Simulation summary

Q: What does r2SCAN meta-GGA give for L10 FePd (space group P4/mmm)?
A: The shear modulus is 73.0 GPa, the Young's modulus is 193 GPa, the Poisson ratio is 0.32, the density is 9.84 g/cm³, the hydrostatic bulk modulus is 179 GPa and the universal anisotropy index is 0.96.

Q: What does r2SCAN+rVV10 give for tetragonal Sb1 Sc4 Te3 (space group I4/mmm)?
A: The shear modulus is 36.9 GPa, the Young's modulus is 94.2 GPa, the Poisson ratio is 0.28, the density is 5.65 g/cm³, the hydrostatic bulk modulus is 69.9 GPa and the universal anisotropy index is 1.8.

Task: estimate the r2SCAN meta-GGA result for cubic SrFeGa<sub>3</sub> intermetallic (space group Pm-3m).
Answer: shear modulus 35.4 GPa, Young's modulus 90.1 GPa, Poisson ratio 0.27, density 5.81 g/cm³, hydrostatic bulk modulus 66.5 GPa and universal anisotropy index 4.0

Task: estimate the r2SCAN meta-GGA result for triclinic barium titanium oxide Ba<sub>2</sub>Ti<sub>11</sub>O<sub>24</sub> (space group P1).
Answer: shear modulus 51.8 GPa, Young's modulus 137 GPa, Poisson ratio 0.32, density 4.37 g/cm³, hydrostatic bulk modulus 120 GPa and universal anisotropy index 1.9